DFT-PBE run on BaSr2Sc2S6 (I4mm) (remark: doubtful: it includes the strain energy of another functional's geometry) finished: ΔH_mix relative to Ba3Sc2S6 (Fmmm) and Sr3Sc2S6 (Fmmm) = -3.559 meV per atom
DFT-PBEsol run on Ba2SrSc2S6 (I4mm) (remark: doubtful: the cell and its end members may not have kept one structure) finished: ΔH_mix relative to Ba3Sc2S6 (Fmmm) and Sr3Sc2S6 (Fmmm) = 12.89 meV per atom